Computed values

the reaction Rh(acac)3* → Rh(CH3C(O)CHC(CH2)O)(acac)2* + H* on Rh(111) precovered with 0.6 acac per nm², 1.57 nm² cell, acac: acetylacetonate
functional: harmonic transition-state theory on r2SCAN+rVV10//rev-vdW-DF2
remark: the same calculation in rev-vdW-DF2 missed its lab check on clean surfaces' barriers; any barrier to entering the layer is left out; the slab's lower magnetic state isn't used; may be too fast, as any rise to the separated fragments isn't counted
log10 of the unblocked reaction probability per gas-surface encounter at 300 °C (no blocking by the layer): 0.0

N2H4(ads) → 2 NH2(ads) on Ir(111) with 13.6 preadsorbed F atoms per nm², 1.03 nm² cell
functional: harmonic transition-state theory on optB88-vdW//rev-vdW-DF2
remark: the same calculation in rev-vdW-DF2 missed its lab check on clean surfaces' barriers; any barrier to entering the layer is left out; no saddle, and the path may rise further
log10 of the unblocked reaction probability per gas-surface encounter at 300 °C (no blocking by the layer): 0.0

reaction Al(CH3)3* → Al(CH3)2* + CH3* on Al-terminated θ-CuAl2(001) precovered with 1.6 dmap per nm², 1.83 nm² cell, dmap: 1-dimethylamino-2-propoxide
functional: harmonic transition-state theory on RPBE//rev-vdW-DF2
remark: the layer rearranges into a higher form than its reference, and a lower one may exist; may be too fast, as any rise to the separated fragments isn't counted
log10 of the unblocked reaction probability per gas-surface encounter at 300 °C (no blocking by the layer): -7.8

reaction Mo(N(CH3)2)4* → Mo(N(CH3)2)3* + N(CH3)2* on Mo(110) precovered with 9.1 NH per nm², 1.75 nm² cell
functional: harmonic transition-state theory on RPBE//rev-vdW-DF2
remark: the barrier may be too high, as the path starts above the reactants' lowest state; the layer rearranges into a higher form than its reference, and a lower one may exist; may be too fast, as any rise to the separated fragments isn't counted
log10 of the unblocked reaction probability per gas-surface encounter at 300 °C (no blocking by the layer): -43.3

reaction Ru(C6H6)(chd)* → Ru(chd)* + C6H6* on Ru(0001) precovered with 3.8 NH per nm², 1.59 nm² cell, chd: 1,3-cyclohexadiene
functional: harmonic transition-state theory on r2SCAN+rVV10//rev-vdW-DF2
remark: the same calculation in rev-vdW-DF2 missed its lab check on clean surfaces' barriers; the path may rise further; any barrier to entering the layer is left out; only an estimate, as no saddle converged; may be too fast, as any rise to the separated fragments isn't counted
log10 of the unblocked reaction probability per gas-surface encounter at 300 °C (no blocking by the layer): -0.5

reaction Mo(N(CH3)2)4* → Mo(CH3NCH2)(N(CH3)2)3* + H* on Si-terminated tetragonal MoSi2(112) precovered with 15.7 Si per nm², 1.65 nm² cell
functional: harmonic transition-state theory on rev-vdW-DF2
remark: this method missed its lab check on clean surfaces' barriers; the barrier may be too high, as the path starts above the reactants' lowest state; the layer rearranges into a lower form than its reference; the search may have missed a lower arrangement of the layer; the layer is metastable; may be too fast, as any rise to the separated fragments isn't counted
log10 of the reaction probability per gas-surface collision at 300 °C: 0.0

reaction iPr-dad* → CH3CH(CH3)NCHCHNC(CH3)CH3* + H* on Ni/Si-terminated NiSi(111), iPr-dad: 1,4-diisopropyl-1,4-diazabutadiene
functional: harmonic transition-state theory on RPBE//rev-vdW-DF2
log10 of the reaction probability per gas-surface collision at 300 °C: -6.8

the reaction Al(C2H5)3* → Al(C2H5)2* + C2H5* on Al-terminated γ-TiAl(110)
functional: harmonic transition-state theory on RPBE//rev-vdW-DF2
remark: it probably has a faster way to split; a reactant or product has no intact minimum
log10 of the reaction probability per gas-surface collision at 300 °C: -7.8

reaction O2* → 2 O* on Ru/Si-terminated CsCl-type RuSi(110) precovered with 13.4 O per nm², 0.97 nm² cell
functional: harmonic transition-state theory on RPBE//rev-vdW-DF2
remark: the layer has a lower arrangement that the search missed; the surface itself rearranges; the layer rearranges into a higher form than its reference, and a lower one may exist; may include a further rebuilding of the surface; the path may rise further; any barrier to entering the layer is left out; only an estimate, as no saddle converged
log10 of the unblocked reaction probability per gas-surface encounter at 300 °C (no blocking by the layer): 0.0

AlH(CH3)2* dissociation into AlH(CH3)* and CH3* on the Al/Ir-terminated IrAl(110) surface
functional: harmonic transition-state theory on rev-vdW-DF2
remark: this method missed its lab check on barriers; it probably has a faster way to split
log10 of the reaction probability per gas-surface collision at 300 °C: 0.0